Calculated properties

| compound | space group | case | method | remark | activation energy for V-vacancy-mediated diffusion at equilibrium under V-rich conditions, referenced to the most stable site [eV] | activation energy for V-vacancy-mediated diffusion at equilibrium under N-rich conditions, referenced to the most stable site [eV] |
|---|---|---|---|---|---|---|
| V2N | No. 162 | Al in solid solution, chemical potentials bounded by the elemental phases or spontaneous vacancy formation, competing compounds not considered | RPBE on r2SCAN geometries | the same calculation in r2SCAN missed its lab check | 4.86 | 3.59 |